Computed values

V_N–H complex near the SiO2/polar GaN interface, 1.3 Å from the SiO2/Ga-face GaN(0001) interface (interface 1), on the GaN side
functional: DFT-HSE06
remark: one site in one model; shallow levels aren't counted; the passivant doesn't stay bonded at the defect; includes a wider rearrangement of the stack; its depth differs with its charge
charge state with minimum formation energy at the GaN VBM: 4 e
thermodynamically stable charge state at EF = E_CBM in GaN: 0.00 e

Si on Ga's site with added H near the interface of Si3N4 on the polar faces of GaN, 3.3 Å from the Si3N4/Ga-face GaN(0001) interface (interface 1), on the GaN side
functional: DFT-r2SCAN
remark: one site in one model; shallow levels aren't counted; the passivant doesn't stay bonded at the defect; its depth differs with its charge
charge state with minimum formation energy at the GaN VBM: 2 e
thermodynamically stable charge state at EF = E_CBM in GaN: 0.00 e

substitutional Se on the site of a threefold N with three Ga neighbours, near the interface between Al2SiO5 and GaN(0001), 1.2 Å from the Al2SiO5/N-face GaN(000-1) interface (interface 2), on the GaN side
functional: TASK
remark: one site in one model; shallow levels aren't counted; includes a wider rearrangement of the stack; the carrier is trapped on other atoms nearby
charge state with minimum formation energy at the GaN VBM: 1 e
thermodynamically stable charge state at EF = E_CBM in GaN: 0.00 e